First-principles data

According to r2SCAN+rVV10, Cl3Cs2CuF (space group Immm, orthorhombic) has a nearest neighbours (Cu–Cl) of 2.26 Å, a nearest neighbours (Cu–F) of 2.65 Å and a nearest neighbours (Cs–F) of 3.08 Å. At the r2SCAN level, Pd6ScZn (space group P4/mmm, tetragonal) shows a nearest neighbours (Pd–Pd) of 2.72 Å, a nearest neighbours (Pd–Zn) of 2.75 Å and a nearest neighbours (Sc–Pd) of 2.77 Å. According to r2SCAN, Fe4InY (space group F-43m, cubic) has a nearest neighbours (Fe–Fe) of 2.56 Å, a nearest neighbours (Fe–In) of 3.01 Å and a nearest neighbours (Y–Fe) of 3.01 Å. At the r2SCAN+rVV10 level, NiSb4U2 (space group P-4m2, tetragonal) shows a nearest neighbours (Ni–Sb) of 2.51 Å, a nearest neighbours (U–Ni) of 3.04 Å and a nearest neighbours (Sb–Sb) of 3.06 Å. At the r2SCAN level, B3Ba4KN6 (space group Im-3m, cubic) shows a nearest neighbours (B–N) of 1.34 Å, a nearest neighbours (K–N) of 2.68 Å and a nearest neighbours (Ba–N) of 2.92 Å. According to r2SCAN+rVV10, AcIZn (space group P-3m1, trigonal) has a nearest neighbours (Zn–Zn) of 2.61 Å, a nearest neighbours (Zn–Ac) of 3.29 Å and a nearest neighbours (Ac–I) of 3.43 Å. According to r2SCAN, Au5Pd4Sc (space group P-1, triclinic) has a nearest neighbours (Sc–Pd) of 2.77 Å, a nearest neighbours (Pd–Au) of 2.80 Å and a nearest neighbours (Au–Au) of 2.84 Å. At the r2SCAN level, BiCmV2O8 (space group I-4m2, tetragonal) shows a nearest neighbours (V–O) of 1.71 Å, a nearest neighbours (Bi–O) of 2.39 Å and a nearest neighbours (Cm–O) of 2.39 Å. At the r2SCAN level, BiPuRh (space group Pnma, orthorhombic) shows a nearest neighbours (Rh–Bi) of 2.74 Å and a nearest neighbours (Pu–Rh) of 2.82 Å. According to r2SCAN, Fe8MgZr3 (space group R3m, rhombohedral) has a nearest neighbours (Fe–Fe) of 2.48 Å, a nearest neighbours (Zr–Fe) of 2.89 Å and a nearest neighbours (Mg–Fe) of 2.90 Å. At the r2SCAN level, Ni7Pt3 (space group C2/m) shows a nearest neighbours (Ni–Pt) of 2.52 Å and a nearest neighbours (Ni–Ni) of 2.54 Å. According to r2SCAN+rVV10, Cl6Rb2RhTl (space group Fm-3m, cubic) has a nearest neighbours (Rh–Cl) of 2.35 Å, a nearest neighbours (Tl–Cl) of 2.89 Å and a nearest neighbours (Rb–Cl) of 3.71 Å. According to r2SCAN, Au2MnZr6 (space group P-62m, hexagonal) has a nearest neighbours (Zr–Mn) of 2.59 Å and a nearest neighbours (Zr–Au) of 2.96 Å. According to r2SCAN, Au2Ba3Sn4 (space group C2/m, monoclinic) has a nearest neighbours (Au–Sn) of 2.70 Å and a nearest neighbours (Ba–Sn) of 3.66 Å. According to r2SCAN, Ba4MgZn (space group P4/mmm) has a nearest neighbours (Ba–Zn) of 3.54 Å and a nearest neighbours (Ba–Mg) of 3.73 Å. According to r2SCAN+U, Cr2FeIrO8 (space group Cmmm, orthorhombic) has a nearest neighbours (Cr–O) of 1.89 Å, a nearest neighbours (Ir–O) of 1.92 Å and a nearest neighbours (Fe–O) of 1.96 Å. According to r2SCAN, BaCs2F7Na2 (space group C2/m, monoclinic) has a nearest neighbours (Na–F) of 2.19 Å, a nearest neighbours (Ba–F) of 2.64 Å and a nearest neighbours (Cs–F) of 2.94 Å. According to r2SCAN+rVV10, C21H16N2O (space group Cc, monoclinic) has a nearest neighbours (H–N) of 1.02 Å, a nearest neighbours (C–H) of 1.08 Å, a nearest neighbours (C–O) of 1.24 Å and a nearest neighbours (C–C) of 1.36 Å. At the r2SCAN level, YTa2Si2 (space group I4/mmm) shows a nearest neighbours (Si–Si) of 2.38 Å, a nearest neighbours (Ta–Si) of 2.64 Å and a nearest neighbours (Y–Si) of 3.08 Å. According to r2SCAN+U, AgCl6PuSn (space group P-31c, trigonal) has a nearest neighbours (Pu–Cl) of 2.74 Å, a nearest neighbours (Ag–Cl) of 2.75 Å and a nearest neighbours (Sn–Cl) of 2.85 Å. At the r2SCAN level, Na3Tm2BiS6 (space group C2/m) shows a nearest neighbours (Tm–S) of 2.71 Å, a nearest neighbours (Bi–S) of 2.81 Å and a nearest neighbours (Na–S) of 2.85 Å. At the r2SCAN level, Y2RhAgGa4 (space group Amm2) shows a nearest neighbours (Ga–Ga) of 2.52 Å, a nearest neighbours (Rh–Ga) of 2.64 Å, a nearest neighbours (Ag–Ga) of 2.68 Å, a nearest neighbours (Y–Rh) of 2.92 Å and a nearest neighbours (Y–Ag) of 2.97 Å. At the r2SCAN level, CoIn2Y5 (space group Pbam, orthorhombic) shows a nearest neighbours (Y–Co) of 2.83 Å and a nearest neighbours (Y–In) of 3.14 Å. According to r2SCAN+rVV10, C14H12BClN2O2 (space group C2/m, monoclinic) has a nearest neighbours (H–O) of 0.99 Å, a nearest neighbours (C–H) of 1.08 Å, a nearest neighbours (C–N) of 1.32 Å, a nearest neighbours (B–O) of 1.36 Å, a nearest neighbours (C–C) of 1.37 Å and a nearest neighbours (C–Cl) of 1.74 Å. According to r2SCAN, As4Rh6Yb (space group P-6m2, hexagonal) has a nearest neighbours (Rh–As) of 2.42 Å and a nearest neighbours (Yb–As) of 3.01 Å. According to r2SCAN, C2LaMn (space group Cc, monoclinic) has a nearest neighbours (C–C) of 1.40 Å, a nearest neighbours (Mn–C) of 2.00 Å and a nearest neighbours (La–C) of 2.75 Å. At the r2SCAN level, Ag4Cu2Y3 (space group C2/m, monoclinic) shows a nearest neighbours (Cu–Ag) of 2.57 Å and a nearest neighbours (Y–Cu) of 3.03 Å. According to r2SCAN+U, CeTiF6 (space group Immm) has a nearest neighbours (Ti–F) of 1.97 Å and a nearest neighbours (Ce–F) of 2.29 Å. At the r2SCAN+rVV10 level, C4H4ILiO5 (space group P21/c) shows a nearest neighbours (H–O) of 0.97 Å, a nearest neighbours (H–C) of 1.08 Å, a nearest neighbours (C–O) of 1.22 Å, a nearest neighbours (C–C) of 1.34 Å, a nearest neighbours (Li–O) of 1.88 Å and a nearest neighbours (C–I) of 2.09 Å. According to r2SCAN+rVV10, C2H5ClN4 (space group P21/c) has a nearest neighbours (H–N) of 1.03 Å, a nearest neighbours (C–H) of 1.08 Å, a nearest neighbours (C–N) of 1.31 Å and a nearest neighbours (H–Cl) of 2.14 Å. According to r2SCAN, CoLa4Sn2 (space group P2_1/m, monoclinic) has a nearest neighbours (La–Co) of 2.46 Å, a nearest neighbours (Co–Sn) of 2.56 Å and a nearest neighbours (La–Sn) of 3.38 Å. According to r2SCAN, BiInNbO6 (space group P42nm) has a nearest neighbours (Nb–O) of 1.93 Å, a nearest neighbours (In–O) of 2.14 Å and a nearest neighbours (Bi–O) of 2.19 Å.